Calculated properties

We ran r²SCAN on PtV7 in Pm-3 and found that its ωp,min over all directions is 3.80 eV, its maximum plasma frequency over all directions is 3.80 eV, its rms Fermi velocity is 2.53 10⁵ m/s, its bulk resistivity times mean free path, ρ0λ is 9.3 10⁻¹⁶ Ω m², its minimum ρλ over the transport axes is 9.3 10⁻¹⁶ Ω m² and its ρλ along the worst axis is 9.3 10⁻¹⁶ Ω m². We ran LDA on Pd2GaSb in Pmn21 and found that its D_calc is 9.88 g/cm3 and its density of states at the Fermi energy is 0.26 per eV per atom. When PtCaGe2 in Cmcm is calculated with r²SCAN+rVV10, the volume per atom is 19.5 Å^3/atom. We ran phonons alone in PBEsol, at 300 K on MgZr3N in Pm-3m and found that its electron λ_mfp(300 K) is 6.1 nm. We ran PBE0 on CaZrF6 (calcium zirconium hexafluoride) in P42/mcm and found that its calculated Eg is 9.61 eV. We ran anisotropic Eliashberg theory in PBEsol on Sn2InCa in P4/mmm and found that its anisotropic Eliashberg Tc is 3.0 K. We ran r²SCAN+rVV10 on Ti5AlC3H in P3m1 and found that its D_calc is 4.32 g/cm3, its E_coh is 6.22 eV/atom and its density of states at the Fermi energy is 0.395 per eV per atom. We ran PBEsol on Ga4NbZr7 in P-3m1 and found that its volume per atom is 18.9 Å^3/atom. When RhCaH3 in Cmcm is calculated with r²SCAN, the D_calc is 4.71 g/cm3, the energy above the convex hull of competing phases is 151 meV per atom, the E_coh is 3.41 eV/atom and the density of states at the Fermi energy is 0.19 per eV per atom. When InRbSiO4 in Pna21 (gap: HSE06, wavelength: 589, thickness: 500) is calculated with r²SCAN+rVV10 with independent particles and HSE06's gap, at long wavelengths, the static refractive index in the independent-particle approximation is 1.64 and the zero-frequency birefringence at the independent-particle level is 0.018. We ran r²SCAN+rVV10, from the optical spectrum on Ag6NaTe4 in I4/mmm and found that its ħω_p (Drude) is 2.49 eV. We ran HSE06 on SnNiSe in Pca21 and found that its calculated Eg is 0.00 eV. When α-Fe2O3 in R-3c is calculated with r²SCAN, the net spin moment is 0.00 μB per atom. Experiment gives it a saturation moment per atom of 0.002 μB (α (hematite), in a saturating field, along perpendicular to [111], weak ferromagnetic moment of canted antiferromagnet). When Ca3SbH9B2 in P21 (spin polarisation off) is calculated with r²SCAN, the D_calc is 2.33 g/cm3 and the E_coh is 3.37 eV/atom. We ran PBEsol on MgPt2Al2 in P-3m1 and found that its electrical resistivity of a square nanowire 8 nm wide at 300 K is 21.6 uOhm cm. When PaBaP2 in Fd-3m is calculated with r²SCAN, the volume per atom is 27.9 Å^3/atom.